First-principles data

Compound  Space group  System  Theory  Result
tetragonal Ni2Au2Co  I4mm, #107  -  HSE  density of states within about 0.4 eV of the Fermi level 0.242 states/eV per atom; spin polarisation near the Fermi level -22.43 %; largest spin moment on one atom 1.909 μB
YbPdPtPb  P4/mmm  1 + 1 superlattice  rVV10+SOC  density of states within about 0.4 eV of the Fermi level 2.816 states/eV per atom
cubic AlCoRhMn  F-43m, #216  -  GGA-PBEsol  density of states within about 0.4 eV of the Fermi level 0.621 states/eV per atom; spin polarisation near the Fermi level 72.54 %; largest spin moment on one atom 2.985 μB; magnetocrystalline anisotropy (positive for an easy axis) 0.000 meV/atom; magnetocrystalline anisotropy per volume (positive for an easy axis) 0.000 MJ/m³; orbital moment of the most magnetic element 0.025 μB
orthorhombic AuRhSr4  Pmmn, #59  2 + 2 superlattice  GGA-PBEsol  density of states within about 0.4 eV of the Fermi level 0.426 states/eV per atom
orthorhombic InTi4  Immm, #71  -  r²SCAN  density of states within about 0.4 eV of the Fermi level 1.142 states/eV per atom
Sc2Ag2Cu2InGa  P-4m2  2 + 2 superlattice  r²SCAN  density of states within about 0.4 eV of the Fermi level 0.347 states/eV per atom
TaMoRu2Si2  Pmm2  1 + 1 superlattice  mBEEF  density of states within about 0.4 eV of the Fermi level 0.470 states/eV per atom
hexagonal YSiGe  P6/mmm, #191  4 + 4 superlattice  r2SCAN+D3(BJ)+SOC  density of states within about 0.4 eV of the Fermi level 0.488 states/eV per atom